C12H14I2N2O8 [P-1] / r2SCAN+rVV10 / mean atoms-in-molecules (AIM) charge on C 0.21 e / mean atoms-in-molecules (AIM) charge on H 0.14 e / mean atoms-in-molecules (AIM) charge on O -1.06 e / mean atoms-in-molecules (AIM) charge on N -1.34 e / mean atoms-in-molecules (AIM) charge on I 3.33 e
KIn3S5 [C2/m] / r2SCAN / principal EFG component Vzz at the K site -0.71 ×10²¹ V/m² / asymmetry parameter of the electric field gradient at K 0.26 / absolute value of the nuclear quadrupole coupling constant of potassium 1.04 MHz / max. NQR freq. (K) 0.525 MHz
Li3PmBi2 [P-3m1] / r2SCAN / Drude plasma energy ħΩ_p 0.54 eV / Fermi velocity vF (rms) 3.13 ×10⁵ m/s / ρ·λ 576 ×10⁻¹⁶ Ω m² / plasma frequency along the direction where it is lowest 0.43 eV / largest principal value of ωp 0.71 eV / ρ × λ (best axis) 397 ×10⁻¹⁶ Ω m²
Rb3K3PbI8 [R-3m] / r2SCAN+rVV10 / mean Bader atomic volume of rubidium 30.3 Å^3 / mean Bader atomic volume of potassium 23.1 Å^3 / mean Bader atomic volume of lead 27.4 Å^3 / mean Bader atomic volume of iodine 59.7 Å^3